DFT results

With r²SCAN, we obtain for an O atom (bonded to 2 Ga and 1 Zn; 2.80 Å from the defect) at interstitial H (charge -1; as a hydroxyl; nearest metals Zn at 2.4 Å, Ga at 2.4 Å, Ga at 2.8 Å, Ga at 3.4 Å and Ga at 3.6 Å) in a-InGaZnO4 (cooling rate 270 K/ps) (remark: such values missed their lab check; a learned potential made the glass; metals trap two of the electrons, and in HSE06 such forms are almost never as stable as charge +1; includes a lasting rearrangement of the glass) a quadrupole coupling C_Q of ¹⁷O of 4.85 MHz and a field-gradient asymmetry η of 0.26.
Calculations on an O atom (bonded to 1 In and 2 Zn; 3.12 Å from the defect) at an O vacancy holding one H (charge -1; as H on metal; the missing O was bonded to 1 In, 1 Ga and 2 Zn; nearest metals Zn at 1.9 Å, Ga at 1.9 Å, Zn at 2.4 Å, In at 3.2 Å and Ga at 3.4 Å) in amorphous indium gallium zinc oxide with an atomic ratio of In:Ga:Zn = 3:1:2 with LAK on r²SCAN geometries (remark: such values missed their lab check; a learned potential made the glass; it may ionize in a larger cell; metals trap two of the electrons, and in HSE06 such forms are almost never as stable as charge +1) yield a quadrupole coupling C_Q of ¹⁷O of 4.51 MHz.
With LAK on r²SCAN geometries, we obtain for an O atom (bonded to 3 In at 2.05 to 2.11 Å) in amorphous In-Ga-Zn oxide (In:Ga:Zn = 4:2:3) (defect-free, quenched sample 2) (remark: such values missed their lab check; a learned potential made the glass) a quadrupole coupling C_Q of ¹⁷O of 5.37 MHz.